## Mo/o-ZrO$_{2}$/Mo stack in short circuit ((001)-oriented Pca2_1 film, (110)-oriented metal), 10-cation-plane slab, molybdenum in the bcc structure strained in plane to fit the ferroelectric, abrupt interfaces, no domain walls, polarization taken relative to the cubic CaF2-type phase
r²SCAN+rVV10 results
remark: not checked against measurements
fraction of the bulk out-of-plane polarization retained at the center of the film: 99 %

## polar orthorhombic Hf$_{0.5}$Zr$_{0.5}$O$_{2}$(111) thin film (space group Pca2_1) with platinum (111) top and bottom electrodes shorted together, 6 cation planes thick, ordered alloy, fcc Pt strained to fit the film, abrupt single-domain model, polarization counted from cubic fluorite, with 1/2 O removed and 1/2 N added for each outermost cation at its top interface, polarized away from the top interface
r²SCAN+rVV10 results
remark: not checked against measurements
fraction of the bulk out-of-plane polarization retained at the center of the film: 106 %